We ran optB88-vdW//rev-vdW-DF2 on the reaction Ru(Me-amd)2(CO)2* → Ru(CH3NC(CH3)NCH2)(Me-amd)(CO)2* + H* on Ru(10-15) precovered with 5.9 Si per nm² (1.69 nm² cell, Me-amd: N,N'-dimethylacetamidinate) (remark: the same calculation in rev-vdW-DF2 missed its lab check on clean surfaces' barriers; it binds differently on the clean surface) and found that its transition-state destabilization relative to the clean surface, both energies referenced to the gas (positive = less stable) is 2.93 eV.